HSE06 gives TiSiO4 (P63mc) (-0.5% biaxial strain in the (0001) plane) a calculated band gap Eg of 5.8 eV.
HSE06+D3(BJ) gives tetragonal SiS2 (I-42d, tetragonal) a calculated band gap Eg of 4.4 eV.
HSE06 gives Cu6Hg3As4S12 (R3, rhombohedral) (under uniaxial strain of +1.5% in the [0001] direction) a calculated band gap Eg of 1.1 eV.
r²SCAN gives magnesium zinc selenide (Mg7ZnSe8) (Cmmm, orthorhombic) a calculated band gap Eg of 1.5 eV.
GW (G0W0 from PBE) predicts that sodium lithium copper oxide (NaLi2CuO2) (I4mm, tetragonal) has a calculated band gap Eg of 4.2 eV.
r2SCAN0 predicts that GeSi7 (P-43m, cubic) has a calculated band gap Eg of 1.7 eV.
WC gives titanium niobium nitride (TiNbN2) (P4/mmm, tetragonal) a calculated band gap Eg of 0.0 eV.
LAK gives HgCd2S2Se (P3m1) (-2.4% biaxial strain in the (0001) plane) a calculated band gap Eg of 0.7 eV.
In the lab, Si3N4 (amorphous) shows a band gap of 5.0 eV (stoichiometric). LDA predicts that β-Si3N4 (relaxed from P63/m) has a calculated band gap Eg of 4.1 eV.
r²SCAN gives intermetallic TiNiAl2 (P3m1, trigonal) a calculated band gap Eg of 0.0 eV.
PBEsol predicts that ZrGe2Si3N8 (Pm) has a calculated band gap Eg of 2.5 eV.
r²SCAN predicts that intermetallic AuCuSn8 (C222, orthorhombic) (under uniaxial strain of +1% in the [100] direction) has a calculated band gap Eg of 0.0 eV.